Simulation summary

1. SnCd$_6$SeTe$_6$ (Cm): PBE density of states N(E) averaged over approximately E$_F$ ± 0.4 eV 0.190 states/eV per atom
2. GePtS$_2$Se$_2$ (P3m1), (0001) biaxial strain, ε = -1.5%: PBE+D3(BJ) (remark: doubtful: the average over energy may be far from the value at the Fermi level itself, and can even change the other way) density of states N(E) averaged over approximately E$_F$ ± 0.4 eV 0.178 states/eV per atom
3. In$_6$GaSb$_7$ (R3m), (0001) biaxial strain, ε = +1.6%: PBEsol (remark: doubtful) density of states N(E) averaged over approximately E$_F$ ± 0.4 eV 0.072 states/eV per atom
4. Ag9InSnBi (Amm2), +1.5% uniaxial strain along [100]: PBEsol density of states N(E) averaged over approximately E$_F$ ± 0.4 eV 0.289 states/eV per atom, strain energy 0.613 meV/atom, σ$_{uniaxial}$ (tensile > 0) 0.777 GPa
5. Pt$_2$Hg$_2$O$_7$ (Fd$\bar{3}$m), lattice fixed to that of Ru$_2$Hg$_2$O$_7$: PBEsol (remark: doubtful: the average over energy may be far from the value at the Fermi level itself, and can even change the other way) density of states N(E) averaged over approximately E$_F$ ± 0.4 eV 0.492 states/eV per atom
6. ordered Sn$_{0.75}$Si$_{0.75}$Ge$_{0.5}$C (P3m1), under 20 GPa: PBE density of states N(E) averaged over approximately E$_F$ ± 0.4 eV 0.147 states/eV per atom
7. MnFeNi$_2$P$_2$ (Pmn2$_1$): r2SCAN density of states N(E) averaged over approximately E$_F$ ± 0.4 eV 0.651 states/eV per atom, near-E$_F$ spin polarization -21.68 %, largest on-site spin moment 2.936 μB
8. ScNi$_6$C$_2$Te$_2$ (Pm), under biaxial strain of +2.4% in the (100) plane, other dimensions fixed: PBE density of states N(E) averaged over approximately E$_F$ ± 0.4 eV 0.581 states/eV per atom
9. PbSiGe$_2$ (P3m1), (0001) biaxial strain, ε = +1.6%: r2SCAN density of states N(E) averaged over approximately E$_F$ ± 0.4 eV 0.135 states/eV per atom
10. TaMoS$_4$ (C2/m), +3% strain along the [010] axis, no transverse cell relaxation: PBE+D3(BJ) (remark: doubtful) density of states N(E) averaged over approximately E$_F$ ± 0.4 eV 0.423 states/eV per atom
11. Au$_2$CuSn$_3$ (P$\bar{3}$m1), -2% [1$\bar{1}$00] uniaxial strain: PBEsol density of states N(E) averaged over approximately E$_F$ ± 0.4 eV 0.344 states/eV per atom, strain energy 2.113 meV/atom, σ$_{uniaxial}$ (tensile > 0) -1.514 GPa
12. spinel LiTi$_2$O$_4$, (001) biaxial strain, ε = -0.75%: GFN1-xTB (tight binding) density of states N(E) averaged over approximately E$_F$ ± 0.4 eV 0.497 states/eV per atom, strain energy 0.460 meV/atom, mean in-plane stress σ$_∥$ (positive = tensile) -1.343 GPa
13. Cd$_3$SeTe$_2$ (C2/m): LDA (remark: doubtful) density of states N(E) averaged over approximately E$_F$ ± 0.4 eV 0.309 states/eV per atom
14. Sr$_4$MoFe$_3$O$_{12}$ (P4/mmm), -3% [100] uniaxial strain: PBEsol density of states N(E) averaged over approximately E$_F$ ± 0.4 eV 0.315 states/eV per atom, near-E$_F$ spin polarization -34.66 %, largest on-site spin moment 3.035 μB, σ$_{uniaxial}$ (tensile > 0) -6.050 GPa
15. Co$_4$NiSi$_{10}$ (Immm), under 4 GPa: r2SCAN density of states N(E) averaged over approximately E$_F$ ± 0.4 eV 0.265 states/eV per atom
16. ordered Hf$_{0.5}$Zr$_{0.5}$TiNbN$_3$ (P3m1), (0001) biaxial strain, ε = +2.4%: PBE density of states N(E) averaged over approximately E$_F$ ± 0.4 eV 0.406 states/eV per atom
17. ordered Hf$_{1.5}$Zr$_{1.5}$Al$_3$C$_5$ (P$\bar{3}$m1), -3% [0001] uniaxial strain: PBE density of states N(E) averaged over approximately E$_F$ ± 0.4 eV 0.093 states/eV per atom
18. Ti6CN5 (C2/m): WC density of states N(E) averaged over approximately E$_F$ ± 0.4 eV 0.389 states/eV per atom
19. Mo$_3$P (I$\bar{4}$2m), -2.25% strain along the [001] axis, no transverse cell relaxation: r²SCAN+D3(BJ)-ATM density of states N(E) averaged over approximately E$_F$ ± 0.4 eV 0.633 states/eV per atom
20. HfTaV4 (R-3m), -4.5% biaxial strain in the (11-20) plane: AM05 (remark: doubtful) density of states N(E) averaged over approximately E$_F$ ± 0.4 eV 1.313 states/eV per atom
21. Fe$_2$CoCu (Cmcm): PBEsol density of states N(E) averaged over approximately E$_F$ ± 0.4 eV 0.811 states/eV per atom, near-E$_F$ spin polarization -34.58 %, largest on-site spin moment 2.525 μB, total energy with respect to the Pmmm-ordered phase -12.89 meV/atom
22. Zr$_2$AlN$_3$ (I4/mmm): PBEsol density of states N(E) averaged over approximately E$_F$ ± 0.4 eV 0.175 states/eV per atom
23. TiMo$_2$NbS$_8$ (P3m1), (0001) biaxial strain, ε = +1%: vdW-DF-C09 density of states N(E) averaged over approximately E$_F$ ± 0.4 eV 0.292 states/eV per atom
24. Na9Sn4 (Cmcm), +3% biaxial strain in the (001) plane, other dimensions held: r2SCAN density of states N(E) averaged over approximately E$_F$ ± 0.4 eV 0.293 states/eV per atom, strain energy 8.653 meV/atom, mean in-plane stress σ$_∥$ (positive = tensile) 1.539 GPa